Relaxed structures from a DFT study of these cases:
- a regular C-C bond with added N near the interface of SiO2 on the polar faces of 4H-SiC (model 4)
- a regular C-C bond near the interface of SiO2 on the polar faces of 4H-SiC (model 4)

They can include metastable forms and reference structures, such as a clean host or a free molecule. Learned potentials proposed many of the starting structures, and made any amorphous part.

A periodic cell (C92H8NO62Si118, net moment 1 μB), relaxed in r2SCAN:
281
Lattice="11.0972 0 0 -0.4268 11.089 0 -0.2095 -0.4619 25.8273" pbc="T T T"
C 8.881 4.124 0.642
C 10.21 9.213 0.552
C 1.639 0.395 0.706
C 9.732 1.125 0.715
C 6.708 1.92 0.685
C 0.756 3.331 0.709
C 7.172 9.959 0.689
C 4.176 10.671 0.739
C 3.763 2.579 0.823
C 5.917 4.719 0.804
C 2.939 5.54 0.775
C -0.051 6.281 0.761
C 8.039 7.035 0.787
C 5.066 7.741 0.827
C 2.178 8.565 0.764
Si 6.311 0.154 1.252
Si 0.345 1.61 1.341
Si 8.445 2.376 1.296
Si 10.588 4.572 1.34
Si 1.673 6.793 1.303
Si 9.762 7.523 1.309
Si 0.798 9.75 1.31
Si 8.915 10.46 1.255
Si 3.342 0.847 1.371
Si 2.473 3.822 1.352
Si 7.622 5.308 1.368
Si 4.638 6.011 1.359
Si 6.765 8.239 1.389
Si 5.439 3.061 1.511
Si 3.836 8.977 1.513
C 6.342 0.137 3.194
C 0.354 1.606 3.231
C 8.462 2.358 3.21
C 10.593 4.566 3.234
C 1.653 6.8 3.217
C 9.755 7.533 3.216
C 0.786 9.734 3.213
C 8.904 10.469 3.18
C 3.346 0.855 3.262
C 5.468 3.069 3.346
C 2.481 3.822 3.252
C 7.616 5.303 3.259
C 4.647 6.026 3.262
C 6.767 8.264 3.27
C 3.801 8.996 3.346
Si 9.741 1.112 3.839
Si -0.063 6.301 3.845
Si 10.175 9.248 3.848
Si 7.194 9.995 3.847
Si 1.633 0.371 3.863
Si 6.771 1.843 3.884
Si 3.75 2.583 3.907
Si 0.773 3.334 3.865
Si 8.893 4.071 3.871
Si 5.916 4.808 3.908
Si 2.922 5.552 3.861
Si 8.053 7.033 3.874
Si 5.076 7.752 3.914
Si 2.066 8.509 3.881
Si 4.22 10.737 3.893
C 9.738 1.115 5.74
C 0.77 3.334 5.75
C 2.916 5.558 5.747
C -0.073 6.298 5.739
C 10.17 9.255 5.741
C 7.189 9.999 5.748
C 1.633 0.378 5.752
C 6.767 1.851 5.774
C 3.762 2.591 5.781
C 8.89 4.069 5.76
C 5.913 4.813 5.783
C 8.043 7.032 5.762
C 5.062 7.769 5.786
C 2.059 8.518 5.762
C 4.212 10.74 5.775
Si 11.02 -0.109 6.381
Si 8.041 0.625 6.407
Si 5.058 1.368 6.415
Si 2.05 2.109 6.389
Si 10.164 2.837 6.392
Si 7.189 3.578 6.412
Si 4.195 4.324 6.386
Si 1.204 5.062 6.37
Si 9.319 5.795 6.386
Si 6.334 6.538 6.409
Si 3.343 7.283 6.388
Si 0.351 8.023 6.384
Si 8.464 8.763 6.384
Si 5.488 9.504 6.405
Si 2.497 10.245 6.391
C 11.021 -0.1 8.276
C 8.034 0.631 8.311
C 5.056 1.372 8.312
C 2.048 2.122 8.273
C 10.157 2.837 8.294
C 7.183 3.583 8.314
C 4.193 4.326 8.264
C 1.2 5.064 8.255
C 9.309 5.795 8.279
C 6.316 6.544 8.293
C 3.34 7.29 8.273
C 0.349 8.027 8.279
C 8.458 8.764 8.28
C 5.484 9.511 8.305
C 2.499 10.253 8.284
Si 1.639 0.401 8.891
Si 9.737 1.112 8.941
Si 3.76 2.608 8.891
Si 0.762 3.352 8.903
Si 8.893 4.074 8.94
Si 5.889 4.816 8.914
Si 2.911 5.555 8.871
Si -0.078 6.288 8.885
Si 8.023 7.031 8.894
Si 5.041 7.79 8.918
Si 2.066 8.525 8.896
Si 10.165 9.268 8.896
Si 7.193 9.997 8.94
Si 4.204 10.737 8.946
Si 6.758 1.865 8.96
C 2.905 5.555 10.735
C 1.646 0.416 10.761
C 9.733 1.105 10.849
C 3.748 2.616 10.757
C 0.744 3.363 10.794
C 5.869 4.816 10.798
C -0.078 6.29 10.759
C 8.013 7.026 10.763
C 5.032 7.804 10.81
C 2.065 8.53 10.774
C 10.171 9.271 10.776
C 7.197 9.997 10.842
C 6.757 1.871 10.878
C 8.89 4.076 10.851
C 4.209 10.744 10.86
Si 9.736 7.529 11.333
Si 3.35 0.914 11.431
Si 0.355 1.627 11.41
Si 2.459 3.838 11.375
Si 7.574 5.298 11.42
Si 4.587 6.076 11.393
Si 1.637 6.788 11.351
Si 6.755 8.267 11.43
Si 0.793 9.783 11.368
Si 6.358 0.14 11.512
Si 8.476 2.352 11.517
Si 5.423 3.094 11.455
Si 10.588 4.606 11.499
Si 3.741 9.025 11.495
Si 8.903 10.456 11.517
C 1.657 6.75 13.191
C 9.72 7.52 13.152
C 0.832 9.836 13.214
C 0.382 1.626 13.268
C 4.982 3.208 13.347
C 2.497 3.739 13.284
C 7.506 5.256 13.302
C 4.532 6.149 13.257
C 6.761 8.227 13.321
C 6.411 0.09 13.409
C 3.388 1.122 13.366
C 8.565 2.331 13.437
C 3.58 2.694 13.548
C 10.591 4.638 13.518
C 3.715 9.078 13.474
C 8.928 10.409 13.548
Si 8.071 6.998 13.82
Si 1.692 0.45 13.883
Si 5.709 4.879 13.884
Si 2.881 5.52 13.857
Si -0.026 6.504 13.944
Si 5.038 7.792 13.935
Si 1.887 8.47 13.943
Si 10.338 9.114 13.945
Si 4.648 -0.231 14.024
Si 9.863 1.081 14.008
Si 0.789 3.322 13.974
Si 8.814 4.113 14.049
Si 7.161 9.881 14.075
Si 7.077 1.622 14.257
N 5.818 2.699 14.417
C 0.364 8.033 15.165
H 5.44 2.882 15.338
O 8.413 6.967 15.431
O 1.583 0.493 15.539
O 5.563 5.032 15.518
O 2.777 5.466 15.486
O 10.147 1.142 15.636
O 0.857 3.052 15.618
O 5.281 7.605 15.562
O 8.528 4.346 15.676
O 6.799 9.777 15.705
O 4.327 10.713 15.669
O 7.499 1.506 15.83
Si 0.523 1.553 16.197
H 0.348 8.09 16.247
Si 8.397 5.754 16.511
Si 5.538 6.312 16.524
Si 5.499 10.133 16.649
Si 2.909 5.429 17.091
Si 6.966 1.644 17.338
O 6.981 6.09 17.299
O 5.749 2.727 17.444
O 9.724 5.736 17.434
O 4.227 6.325 17.488
O 1.423 5.904 17.566
O 6.346 0.212 17.688
O 3.408 4.012 17.723
O 0.571 1.491 17.79
O 4.908 9.099 17.78
Si -0.042 6.15 18.243
O 8.163 1.896 18.381
Si 4.663 3.326 18.506
O -0.277 7.734 18.537
O -0.524 10.364 19.134
Si 0.319 0.856 19.25
Si 4.637 9.542 19.333
O 3.923 2.201 19.361
O 3.996 -0.343 19.455
O 5.58 4.212 19.536
O -0.007 5.231 19.599
Si 0.036 8.918 19.597
O 1.634 8.981 19.757
Si 8.624 1.918 19.938
O 10.239 1.722 19.967
O 6.005 9.944 20.043
O 1.703 0.932 20.076
Si 3.318 0.942 20.136
O 2.234 6.437 20.241
O 4.069 8.298 20.217
O 8.049 3.349 20.486
Si 2.555 7.983 20.633
Si 6.529 3.861 20.82
Si 1.061 5.437 20.781
O 8.015 0.726 20.856
O 8.302 9.251 20.947
O -0.486 8.434 21.056
Si 7.105 10.302 21.127
O 1.798 4.133 21.409
O 5.858 2.596 21.56
O 3.722 1.088 21.708
O 8.591 6.722 21.711
O 6.553 5.138 21.811
Si 9.196 8.219 21.789
O 0.395 6.155 22.071
O 2.16 8.186 22.21
Si 4.624 2.17 22.486
O 6.577 10.033 22.631
Si 7.488 6.088 22.723
O 3.832 3.522 22.897
Si 2.469 4.351 22.89
Si 1.406 7.005 23.047
O 2.63 5.93 23.305
O 6.628 7.348 23.36
O 9.218 8.52 23.396
Si 6.246 8.909 23.747
O 5.226 1.55 23.865
O 8.22 5.163 23.875
O 4.639 9.024 23.955
O 2.97 -0.335 24.139
O 0.953 1.414 24.106
O 7.671 2.541 24.053
O 10.139 3.294 24.087
O 1.532 3.877 24.093
O -0.006 10.037 24.068
O 0.354 7.451 24.197
Si 10.389 8.661 24.518
Si 8.659 3.735 24.575
Si 1.467 -0.001 24.677
Si 0.478 2.844 24.69
Si 6.28 2.279 24.858
Si 3.466 9.632 24.874
O 7.047 9.416 25.064
O 5.744 3.838 25.212
O 2.454 8.336 25.202
H 9.528 0.674 25.443
H 2.765 5.088 25.512
H -0.266 5.801 25.494
H 7.786 6.578 25.523
H 3.619 2.131 25.557
H 4.8 7.285 25.561

A periodic cell (C92H8NO62Si118, net moment 1 μB), relaxed in r2SCAN:
281
Lattice="11.0972 0 0 -0.4268 11.089 0 -0.2095 -0.4619 25.8273" pbc="T T T"
C 8.883 4.118 0.639
C 10.211 9.213 0.555
C 1.645 0.391 0.708
C 9.737 1.119 0.716
C 6.71 1.913 0.682
C 0.76 3.326 0.71
C 7.176 9.958 0.686
C 4.18 10.662 0.739
C 3.768 2.571 0.827
C 5.921 4.711 0.807
C 2.947 5.53 0.777
C -0.043 6.276 0.759
C 8.046 7.028 0.786
C 5.071 7.732 0.824
C 2.183 8.557 0.763
Si 6.315 0.148 1.254
Si 0.351 1.605 1.343
Si 8.45 2.369 1.293
Si 10.593 4.566 1.339
Si 1.68 6.784 1.303
Si 9.77 7.517 1.307
Si 0.804 9.744 1.308
Si 8.919 10.456 1.258
Si 3.349 0.838 1.375
Si 2.479 3.814 1.354
Si 7.628 5.3 1.369
Si 4.645 6.002 1.361
Si 6.771 8.233 1.382
Si 5.445 3.052 1.514
Si 3.842 8.968 1.512
C 6.352 0.125 3.194
C 0.366 1.596 3.233
C 8.472 2.346 3.209
C 10.604 4.554 3.234
C 1.665 6.787 3.219
C 9.767 7.521 3.216
C 0.798 9.723 3.214
C 8.915 10.459 3.182
C 3.358 0.843 3.265
C 5.479 3.056 3.348
C 2.492 3.81 3.255
C 7.626 5.29 3.261
C 4.658 6.013 3.263
C 6.778 8.252 3.265
C 3.813 8.983 3.346
Si 9.753 1.102 3.839
Si -0.051 6.288 3.846
Si 10.187 9.236 3.847
Si 7.206 9.982 3.845
Si 1.645 0.36 3.866
Si 6.782 1.829 3.885
Si 3.762 2.57 3.911
Si 0.785 3.322 3.869
Si 8.906 4.058 3.871
Si 5.927 4.794 3.91
Si 2.934 5.539 3.865
Si 8.065 7.021 3.871
Si 5.088 7.739 3.913
Si 2.079 8.496 3.881
Si 4.233 10.724 3.894
C 9.756 1.101 5.74
C -0.055 6.281 5.74
C 10.188 9.24 5.74
C 7.206 9.98 5.745
C 1.65 0.364 5.756
C 6.783 1.832 5.775
C 3.778 2.575 5.786
C 0.79 3.318 5.756
C 8.908 4.052 5.76
C 5.928 4.794 5.785
C 2.933 5.539 5.753
C 8.059 7.016 5.759
C 5.078 7.749 5.785
C 2.076 8.5 5.764
C 4.229 10.722 5.777
Si 8.061 0.604 6.401
Si 5.072 1.35 6.419
Si 2.07 2.094 6.4
Si 10.185 2.821 6.397
Si 7.208 3.559 6.408
Si 4.212 4.304 6.396
Si 1.222 5.045 6.377
Si 9.337 5.779 6.383
Si 6.352 6.519 6.408
Si 3.361 7.262 6.394
Si 0.368 8.006 6.383
Si 8.483 8.745 6.382
Si 5.506 9.482 6.403
Si 2.513 10.227 6.391
Si 10.612 10.964 6.381
C -0.052 -0.118 8.276
C 8.063 0.602 8.299
C 5.074 1.348 8.319
C 2.075 2.106 8.291
C 10.187 2.82 8.304
C 7.209 3.557 8.306
C 4.214 4.3 8.281
C 1.222 5.046 8.264
C 9.331 5.776 8.274
C 6.341 6.516 8.291
C 3.36 7.261 8.283
C 0.369 8.008 8.277
C 8.483 8.742 8.278
C 5.508 9.479 8.301
C 2.517 10.231 8.281
Si 1.662 0.381 8.896
Si 9.762 1.093 8.939
Si 6.789 1.832 8.939
Si 3.785 2.586 8.925
Si 0.793 3.338 8.926
Si 8.915 4.056 8.933
Si 5.918 4.787 8.912
Si 2.93 5.527 8.892
Si -0.058 6.272 8.884
Si 8.046 7.009 8.893
Si 5.065 7.754 8.92
Si 2.085 8.504 8.893
Si 10.189 9.251 8.896
Si 7.217 9.971 8.934
Si 4.226 10.702 8.935
C 1.674 0.4 10.767
C 9.764 1.088 10.847
C 6.799 1.825 10.831
C 3.787 2.584 10.821
C 0.787 3.353 10.827
C 8.914 4.061 10.838
C 5.907 4.775 10.794
C 2.925 5.517 10.764
C -0.059 6.277 10.755
C 8.039 7.004 10.763
C 5.062 7.749 10.815
C 2.085 8.508 10.769
C 10.199 9.259 10.777
C 7.223 9.966 10.836
C 4.234 10.688 10.834
Si 1.654 6.771 11.347
Si 9.758 7.52 11.332
Si 3.393 0.858 11.427
Si 0.38 1.617 11.424
Si 5.498 3.039 11.439
Si 7.6 5.279 11.422
Si 4.618 6.012 11.404
Si 6.78 8.24 11.431
Si 0.822 9.771 11.375
Si 6.373 0.1 11.483
Si 8.501 2.336 11.491
Si 2.502 3.807 11.471
Si 10.605 4.598 11.494
Si 3.77 8.961 11.48
Si 8.925 10.442 11.513
C 9.733 7.541 13.149
C 1.645 6.795 13.18
C 0.869 9.868 13.225
C 3.539 0.907 13.337
C 0.386 1.649 13.284
C 7.522 5.256 13.307
C 4.574 5.99 13.276
C 6.782 8.222 13.322
C 6.395 0.078 13.389
C 8.527 2.341 13.415
C 5.459 2.893 13.351
C 2.405 3.88 13.387
C 10.556 4.668 13.491
C 3.757 8.919 13.453
C 8.938 10.412 13.535
Si 8.092 7 13.825
Si 1.736 0.489 13.899
N 4.211 2.171 13.912
Si 5.775 4.719 13.923
Si 2.853 5.61 13.89
Si -0.028 6.524 13.94
Si 5.099 7.664 13.931
Si 1.895 8.477 13.944
Si 10.358 9.136 13.941
Si 9.822 1.091 14.003
Si 6.839 1.799 14.024
Si 0.704 3.373 13.986
Si 8.823 4.117 14.024
Si 4.254 10.65 13.987
Si 7.17 9.905 14.071
C 3.261 3.093 14.32
C 0.372 8.05 15.165
H 3.152 3.233 15.387
O 8.436 6.956 15.435
O 1.571 0.579 15.543
O 2.773 5.64 15.524
O 5.382 7.475 15.549
O 10.072 1.134 15.641
O 0.695 3.11 15.633
O 5.615 4.868 15.553
O 4.281 10.57 15.626
O 7 1.876 15.651
O 8.581 4.329 15.656
O 6.809 9.821 15.705
Si 0.449 1.585 16.191
H 0.351 8.111 16.247
Si 8.45 5.726 16.497
Si 5.601 6.188 16.524
Si 5.487 10.156 16.63
Si 2.889 5.558 17.133
Si 6.738 1.812 17.239
O 7.039 6 17.303
O 9.78 5.731 17.404
O 4.311 6.29 17.51
O 6.271 0.318 17.578
O 5.52 2.818 17.561
O 1.435 6.123 17.59
O 0.553 1.496 17.779
O 3.207 4.115 17.813
O 4.904 9.153 17.788
O 8.018 2.012 18.227
Si -0.048 6.22 18.257
Si 4.459 3.425 18.608
O -0.392 7.776 18.583
O 10.483 10.399 19.136
Si 0.229 0.891 19.237
Si 4.576 9.618 19.321
O 3.928 -0.259 19.43
O 3.71 2.303 19.455
O 5.381 4.311 19.634
O 0.016 5.256 19.578
Si -0.037 8.968 19.619
O 1.567 9.01 19.747
O 10.114 1.793 19.837
Si 8.494 1.978 19.791
O 5.935 10.019 20.04
O 1.581 0.934 20.127
Si 3.201 0.975 20.172
O 2.237 6.474 20.248
O 4.011 8.375 20.202
O 7.91 3.392 20.378
Si 2.51 8.032 20.628
O 7.952 0.773 20.747
Si 6.422 3.902 20.826
Si 1.065 5.466 20.774
O 8.242 9.279 20.939
O 10.571 8.509 21.096
Si 7.061 10.357 21.101
O 1.792 4.162 21.41
O 5.789 2.614 21.566
O 3.654 1.085 21.737
O 8.573 6.754 21.718
O 6.527 5.157 21.842
Si 9.147 8.266 21.8
O 0.381 6.189 22.051
O 2.128 8.227 22.208
Si 4.569 2.169 22.505
O 6.561 10.085 22.623
Si 7.479 6.106 22.732
O 3.779 3.514 22.946
Si 2.439 4.379 22.902
Si 1.385 7.035 23.039
O 2.611 5.961 23.299
O 6.63 7.378 23.365
O 9.182 8.565 23.407
Si 6.248 8.945 23.736
O 5.205 1.547 23.869
O 8.222 5.167 23.872
O 4.64 9.034 23.948
O 7.654 2.543 24.044
O 2.968 -0.345 24.14
O 1 1.438 24.107
O 10.12 3.257 24.089
O 1.47 3.937 24.092
O -0.027 10.068 24.075
O 0.329 7.476 24.187
Si 10.368 8.687 24.517
Si 8.649 3.731 24.57
Si 1.472 0.008 24.679
Si 0.472 2.85 24.691
Si 6.269 2.274 24.854
Si 3.466 9.626 24.874
O 7.043 9.451 25.059
O 5.741 3.834 25.215
O 2.456 8.327 25.2
H 9.535 0.666 25.444
H 2.774 5.078 25.514
H -0.256 5.797 25.492
H 7.797 6.566 25.523
H 3.623 2.121 25.561
H 4.803 7.276 25.559

A periodic cell (C92H8NO62Si118, charge +1), relaxed in r2SCAN:
281
Lattice="11.0972 0 0 -0.4268 11.089 0 -0.2095 -0.4619 25.8273" pbc="T T T"
C 8.883 4.119 0.646
C 10.211 9.211 0.554
C 1.642 0.39 0.71
C 9.735 1.121 0.718
C 6.711 1.916 0.69
C 0.76 3.327 0.711
C 7.173 9.962 0.681
C 4.178 10.664 0.742
C 3.766 2.573 0.829
C 5.919 4.714 0.811
C 2.943 5.532 0.779
C -0.046 6.277 0.762
C 8.042 7.03 0.79
C 5.067 7.734 0.826
C 2.18 8.559 0.764
Si 6.313 0.15 1.252
Si 0.348 1.605 1.34
Si 8.448 2.37 1.296
Si 10.591 4.566 1.339
Si 1.677 6.786 1.302
Si 9.766 7.518 1.306
Si 0.801 9.745 1.307
Si 8.917 10.456 1.252
Si 3.346 0.84 1.373
Si 2.476 3.815 1.353
Si 7.625 5.303 1.37
Si 4.642 6.005 1.36
Si 6.767 8.237 1.378
Si 5.442 3.055 1.514
Si 3.839 8.97 1.512
C 6.345 0.128 3.197
C 0.36 1.597 3.234
C 8.467 2.349 3.212
C 10.599 4.556 3.237
C 1.659 6.789 3.221
C 9.76 7.522 3.218
C 0.792 9.724 3.215
C 8.907 10.46 3.181
C 3.351 0.846 3.267
C 2.487 3.812 3.256
C 7.62 5.293 3.264
C 4.652 6.017 3.267
C 6.771 8.256 3.267
C 3.806 8.985 3.35
C 5.473 3.06 3.351
Si 9.745 1.102 3.833
Si -0.057 6.29 3.842
Si 10.179 9.237 3.843
Si 7.197 9.985 3.842
Si 1.638 0.361 3.861
Si 6.776 1.833 3.881
Si 3.756 2.573 3.907
Si 0.779 3.323 3.864
Si 8.899 4.061 3.868
Si 5.921 4.798 3.908
Si 2.929 5.541 3.862
Si 8.057 7.024 3.869
Si 5.082 7.742 3.913
Si 2.072 8.497 3.879
Si 4.225 10.726 3.891
C 9.743 1.102 5.738
C -0.063 6.283 5.742
C 10.176 9.241 5.741
C 7.192 9.985 5.749
C 1.64 0.364 5.756
C 6.773 1.838 5.776
C 3.771 2.577 5.788
C 0.781 3.319 5.756
C 8.898 4.057 5.761
C 5.919 4.799 5.789
C 2.926 5.541 5.756
C 8.049 7.019 5.763
C 5.068 7.754 5.793
C 2.067 8.5 5.768
C 4.217 10.724 5.78
Si 8.046 0.61 6.397
Si 5.065 1.351 6.411
Si 2.062 2.094 6.39
Si 10.172 2.823 6.384
Si 7.199 3.564 6.406
Si 4.206 4.307 6.392
Si 1.214 5.047 6.37
Si 9.329 5.784 6.379
Si 6.342 6.523 6.409
Si 3.352 7.264 6.391
Si 0.357 8.008 6.38
Si 8.468 8.751 6.376
Si 5.492 9.488 6.405
Si 2.502 10.227 6.387
Si 10.598 10.966 6.371
C 11.024 -0.117 8.269
C 8.039 0.612 8.303
C 5.066 1.348 8.317
C 2.067 2.102 8.287
C 10.17 2.82 8.291
C 7.199 3.566 8.312
C 4.211 4.301 8.284
C 1.215 5.045 8.264
C 9.323 5.784 8.278
C 6.328 6.523 8.303
C 3.349 7.26 8.288
C 0.355 8.01 8.281
C 8.461 8.752 8.276
C 5.485 9.489 8.317
C 2.5 10.228 8.288
Si 1.638 0.376 8.875
Si 9.739 1.095 8.921
Si 6.771 1.848 8.944
Si 3.785 2.582 8.9
Si 0.774 3.33 8.894
Si 8.909 4.064 8.923
Si 5.911 4.793 8.92
Si 2.925 5.525 8.884
Si -0.064 6.272 8.882
Si 8.036 7.022 8.887
Si 5.05 7.761 8.925
Si 2.072 8.496 8.894
Si 10.166 9.252 8.883
Si 7.195 9.982 8.934
Si 4.2 10.714 8.94
C 1.631 0.383 10.753
C 9.728 1.089 10.832
C 3.785 2.574 10.802
C 0.762 3.331 10.793
C 8.916 4.071 10.834
C 5.909 4.787 10.82
C 2.929 5.504 10.769
C -0.055 6.272 10.764
C 8.031 7.027 10.758
C 5.043 7.765 10.828
C 2.073 8.491 10.78
C 10.167 9.258 10.766
C 7.189 9.988 10.845
C 6.772 1.855 10.857
C 4.191 10.715 10.877
Si 9.756 7.517 11.326
Si 0.788 9.739 11.349
Si 3.312 0.873 11.397
Si 0.336 1.598 11.392
Si 2.476 3.774 11.368
Si 7.622 5.308 11.412
Si 4.624 6.026 11.415
Si 1.661 6.746 11.371
Si 6.764 8.258 11.435
Si 6.343 0.135 11.491
Si 8.491 2.354 11.48
Si 5.481 3.071 11.485
Si 10.615 4.588 11.481
Si 3.747 8.976 11.494
Si 8.897 10.446 11.509
C 9.774 7.517 13.144
C 1.724 6.673 13.22
C 0.82 9.759 13.191
C 0.322 1.591 13.253
C 2.55 3.606 13.283
C 7.649 5.342 13.288
C 4.622 6.027 13.292
C 6.776 8.257 13.331
C 6.339 0.166 13.395
C 3.25 0.995 13.374
C 8.545 2.38 13.404
C 5.617 3.143 13.468
C 10.657 4.618 13.499
C 3.73 8.996 13.476
C 8.906 10.414 13.546
C 3.384 2.435 13.706
Si 8.134 7.057 13.828
Si 1.548 0.348 13.862
Si 5.956 4.905 13.932
Si 2.964 5.427 13.904
Si 0.018 6.481 13.948
Si 1.902 8.414 13.949
Si 9.78 1.096 14.004
Si 6.897 1.866 14.026
Si 0.776 3.258 13.963
Si 8.89 4.149 14.036
Si 5.085 7.728 13.956
Si 10.338 9.091 13.954
Si 4.182 10.769 13.999
Si 7.123 9.948 14.074
N 4.477 2.769 14.435
H 4.761 2.035 15.08
C 0.38 8.014 15.168
O 8.444 7.018 15.443
O 1.436 0.399 15.508
O 5.776 5.003 15.549
O 2.839 5.374 15.521
O 10.031 1.206 15.638
O 0.867 2.991 15.595
O 5.346 7.56 15.574
O 4.239 10.733 15.64
O 7.012 1.903 15.657
O 8.61 4.391 15.653
O 6.743 9.88 15.695
Si 0.442 1.517 16.192
H 0.384 8.061 16.25
Si 8.469 5.791 16.513
Si 5.64 6.281 16.553
Si 5.441 10.231 16.639
Si 2.918 5.485 17.136
Si 6.774 1.855 17.262
O 7.077 6.114 17.345
O 9.811 5.761 17.394
O 5.559 2.879 17.543
O 1.463 6.096 17.524
O 4.313 6.281 17.484
O 6.264 0.372 17.593
O 0.563 1.454 17.77
O 4.859 9.2 17.761
O 3.224 4.102 17.911
O 8.056 2.035 18.236
Si 0.001 6.218 18.245
Si 4.51 3.426 18.649
O -0.322 7.775 18.573
O 10.514 10.388 19.158
Si 0.256 0.878 19.251
Si 4.59 9.606 19.33
O 3.947 -0.281 19.471
O 3.811 2.258 19.467
O 0.065 5.239 19.551
Si 0.001 8.956 19.634
O 5.434 4.308 19.663
O 10.144 1.786 19.843
Si 8.525 1.976 19.811
O 1.602 9.014 19.77
O 5.983 9.982 19.993
O 1.616 0.955 20.118
Si 3.234 0.967 20.198
O 2.26 6.469 20.23
O 4.045 8.35 20.199
O 7.947 3.383 20.411
Si 2.541 8.018 20.636
O 7.963 0.759 20.732
Si 1.099 5.451 20.765
Si 6.459 3.889 20.865
O 8.276 9.28 20.939
O -0.506 8.478 21.096
Si 7.079 10.339 21.086
O 1.831 4.152 21.403
O 5.817 2.595 21.585
O 8.577 6.748 21.722
O 3.662 1.084 21.763
Si 9.164 8.254 21.802
O 6.543 5.141 21.878
O 0.406 6.171 22.038
O 2.154 8.208 22.213
Si 4.589 2.164 22.523
O 6.553 10.069 22.598
Si 7.492 6.109 22.751
Si 2.462 4.369 22.904
O 3.809 3.516 22.953
Si 1.397 7.019 23.039
O 2.624 5.949 23.308
O 6.636 7.379 23.375
O 9.19 8.556 23.408
Si 6.247 8.946 23.733
O 5.216 1.537 23.887
O 8.239 5.18 23.893
O 4.64 9.035 23.95
O 7.659 2.551 24.05
O 2.97 -0.34 24.144
O 0.984 1.428 24.108
O 10.127 3.267 24.092
O 1.489 3.917 24.087
O -0.015 10.053 24.073
O 0.334 7.461 24.18
Si 10.377 8.675 24.515
Si 8.656 3.736 24.578
Si 1.471 0.003 24.679
Si 0.475 2.847 24.689
Si 6.278 2.277 24.863
Si 3.466 9.627 24.875
O 7.04 9.467 25.052
O 5.743 3.836 25.22
O 2.453 8.33 25.203
H 9.531 0.67 25.445
H 2.771 5.08 25.516
H -0.259 5.797 25.494
H 7.793 6.568 25.526
H 3.623 2.123 25.563
H 4.798 7.279 25.56
